Computed values

Calculations on the TiN metal gate on 1.9 nm HfO₂ over 0.7 nm SiO₂ (cap plane: 3 Zr, oxygen plane: 3 N, contact plane: 4 Ga) with our DFT code (r2SCAN) yield a threshold gate voltage of 0.373 V, a number of channel carriers per unit area of 4.73 10¹²/cm² and an effective metal work function of 4.58 eV.
Calculations on the HfN/2.6 nm HfO₂/0.4 nm SiO₂ gate stack with 2 N in the O layer with our DFT code (r2SCAN) yield a threshold gate voltage of -0.186 V, a log10(JG) of -3.46 A/cm², a number of channel carriers per unit area of 16.3 10¹²/cm² and an effective metal work function of 4.01 eV.
With drift-diffusion with the PBEsol/HSE06 barrier, we obtain for WC/HfO₂ (2.3 nm)/SiO₂ (0.7 nm) a threshold gate voltage of -0.0391 V.
With our DFT code (LDA), we obtain for MoC on 1.8 nm HfO2 and 0.4 nm SiO2, cap plane with 1 Al, contact plane with 2 Ir a threshold gate voltage of 0.419 V, a log10(JG) of -2.62 A/cm², a number of channel carriers per unit area of 5.58 10¹²/cm², an effective metal work function of 4.61 eV and an ideal work of separation of 3.63 J/m^2.
Calculations on TiC gate on 2.1 nm HfO₂ over a 0.5 nm SiO₂ interlayer (3 O-plane and 4 contact-plane sites vacant, 1 O incorporated in the second plane) with our DFT code (r2SCAN) yield a threshold gate voltage of 0.762 V, a log10(JG) of -7.58 A/cm² and an effective metal work function of 4.96 eV.
Calculations on the NbN/2.5 nm HfO₂/0.4 nm SiO₂ gate stack with 3 N in the O layer with drift-diffusion with the PBEsol/HSE06 barrier yield a threshold gate voltage of 0.148 V.
Calculations on TaC/HfO₂/SiO₂ (t_HfO₂ = 2.5 nm, t_SiO₂ = 0.5 nm, O plane with 3 C, contact plane with 4 W) with VASP (PBE) yield a threshold gate voltage of 0.542 V, a log10(JG) of -7.35 A/cm², a number of channel carriers per unit area of 2.31 10¹²/cm² and an effective metal work function of 4.75 eV.
Calculations on the ZrN metal gate on 1.8 nm of HfO₂ over 0.7 nm of SiO₂ with 1 zirconium, 3 nitrogen, 4 hafnium and 4 carbon atoms in the capping, oxygen, contact and second planes respectively with drift-diffusion with the PBEsol barrier (HSE06 oxide band edges) yield a threshold gate voltage of -0.152 V.